Simulation summary

According to HSE06 hybrid DFT, a neutral Ga-on-In antisite defect (Ga_In) (site 1 of 3) in In3Ga2P4Sb [P1] (cell size N_atoms = 40) has a calculated largest Eg near the Fermi energy of 1.017 eV and a calculated highest occupied to lowest unoccupied eigenvalue gap of 1.017 eV.

According to DFT (PBEsol), the (101) face of LaCu2Zn4 [I4/mmm] (8.0 Å slab) has an electron work function of 4.49 eV.

At the DFT (PBEsol) level, MoPd4 [R-3m] shows a V/N of 14.6 Å3/atom.

At the HSE06 hybrid DFT level, the (001) face of Ta3Ga2N [P4132] (7.0 Å slab) (remark: doubtful: it includes the strain energy of another functional's geometry) shows a surface formation energy of 2.39 J/m2.

According to HSE06 hybrid DFT, a neutral Sc-on-Ru antisite defect (Sc_Ru) in Sc3RuAl2 [P4/mmm] (24-atom supercell, elemental reference states) (remark: doubtful: it includes the strain energy of another functional's geometry) has a ΔEf of 2.76 eV.

At the HSE06 hybrid DFT level, a neutral O vacancy (V_O) (site 8 of 8) in ZrTiGe2O8 [Cm] (36-atom supercell, elemental reference states) (remark: doubtful: it includes the strain energy of another functional's geometry) shows a ΔEf of 5.58 eV.

According to r2SCAN meta-GGA, the (010) surface of La2NiAgZn [P21/m] (9.0 Å film) has an average nearest-neighbor distance of 2.637 Å, a separation of the film's two opposite outermost atomic planes of 6.761 Å and a minimum interatomic distance of 2.420 Å.

According to DFT-LDA, Sr3Tl6AsP5 [Cm] (remark: doubtful: it includes the strain energy of another functional's geometry) has a formation energy from the elements of -0.41 eV per atom.

According to N12, the (11-20) surface of InAlSbAs [P3m1] (17.3 Å film) has a CBM depth below vacuum of 3.98 eV.

According to DFT (PBEsol), Y2Cu2O2SeS [Imma] has a formation energy from the elements of -2.06 eV per atom.

According to DFT (PBEsol), Ti5NiGa4 [P4/mmm] (remark: without LO-TO splitting) has a top zone-centre optical mode of 270 cm^-1.

At the DFT (PBEsol) level, the (100) face of wurtzite-derived orthorhombic zinc tin nitride [Pna21] (8.8 Å slab) shows a CBM depth below vacuum of 4.88 eV.

At the r2SCAN meta-GGA level, a (001) slab of AuSn4 (roughly 10 angstroms thick) shows an electron work function of 4.49 eV.

At the r2SCAN meta-GGA level, a Co atom occupying a Sc lattice site (Co_Sc) in rock-salt scandium monosulfide (on 1 of 16 sublattice sites) (remark: doubtful: two programs disagree under PBEsol) shows a substitution energy of 2.42 eV.

According to DFT (PBEsol), the (100) surface of LaRhAsO [P4/nmm] (8.2 Å film) has a density of states N(E) averaged over approximately EF ± 0.2 eV of 0.224 states/eV per atom.

According to r²SCAN+SOC, Pd3Al [I4/mcm] has a density of states N(E) averaged over approximately EF ± 0.4 eV of 0.519 states/eV per atom.

According to r²SCAN+rVV10, rubidium manganese trichloride [P4/mbm] (remark: not the ground state) has a calculated electronic band gap of 2.26 eV.

According to HSE06 hybrid DFT, the (001) face of FeRh2Al8 [Immm] (10.7 Å slab) (remark: not the ground state) has a spin polarization near the Fermi level of 2.86 % and a largest on-site spin moment of 2.311 Bohr magnetons.

According to HSE06 hybrid DFT, a neutral interstitial H atom (H_i) in AgGeTaO5 [C2/c] (32-atom supercell, elemental reference states) (remark: doubtful: it includes the strain energy of another functional's geometry) has a ΔEf of 1.82 eV.

According to HSE06 hybrid DFT, a neutral Pd-on-Ti antisite defect (Pd_Ti) in Ti2MoPd [Fm-3m] (32-atom supercell, elemental reference states) (remark: doubtful: it includes the strain energy of another functional's geometry) has a ΔEf of 1.27 eV.

At the r²SCAN+rVV10 level, Ti3InS6 [P-3m1] shows an a-axis lattice constant of 3.404 Å and a c of 19.60 Å.

At the r2SCAN meta-GGA level, Ge substituting for Si in Pd13Si2 [P-1] (1 in 4) shows a density of states N(E) averaged over approximately EF ± 0.4 eV of 0.792 states/eV per atom.

According to r2SCAN meta-GGA, AlInSi2S6 [P312] (remark: doubtful: it includes the strain energy of another functional's geometry) has a formation energy referenced to the P-31m phases of InSiS3 and AlSiS3 of 8.062 meV/atom.

At the r2SCAN meta-GGA level, Ag substituting for Mg in MgZnSe2 [I-42d] (1 in 8) shows a substitution energy of 3.43 eV.

At the DFT (PBEsol) level, MnAuSe4 [P2/m] shows a K0 of 43 GPa.

At the r2SCAN meta-GGA level, a sheet of Bi2Sb4Se4Te5 [Cm] (2 layers) (remark: doubtful) shows a CBM depth below vacuum of 4.49 eV.

According to HSE06 hybrid DFT, a neutral Ti vacancy (V_Ti) (5-fold site) in BaTi2AlO6 [Cm] (30-atom supercell, elemental reference states) (remark: doubtful: it includes the strain energy of another functional's geometry) has a ΔEf of 6.12 eV.

At the DFT (PBEsol) level, the (110) surface of Ba2MgSO6 [Fm-3m] (8.2 Å film) shows a surface formation energy of 1.04 J/m2.

At the MS1 level, the (100) face of LaBiTe [Pnma] (12.0 Å slab) shows an electron work function of 4.38 eV.

According to SOGGA, the (101) face of Ti5ZnSb2 [I4/mcm] (11.4 Å slab) has an electron work function of 3.75 eV.

At the HSEsol+SOC level, the (110) face of RhPt2Ni2Al5 [P4/mmm] (6.2 Å slab) (remark: doubtful: the k-mesh, or the interpolation on it, may be too coarse) shows an electron work function of 4.99 eV.

At the HSE06 hybrid DFT level, a neutral Al interstitial in InAlSb2 [Pm] (48-atom cell) shows a calculated largest Eg near the Fermi energy of 1.008 eV and a calculated highest occupied to lowest unoccupied eigenvalue gap of 0.000 eV.